monoclinic InGaZnO4 (space group P2/m), O_i–O_i complex, ordered cations, ground-state configuration in each charge state | DD-r2SCAN (remark: the pair may not be bound; not checked against measurements) | P_min (q = 0), lowest principal value of the elastic dipole tensor Pij (P > 0 for expansion) 16.8 eV | intermediate eigenvalue of the elastic dipole tensor in charge state 0 (positive for lattice expansion) 21.7 eV | maximum eigenvalue of the elastic dipole tensor Pij for q = 0 (positive = expansive) 30.2 eV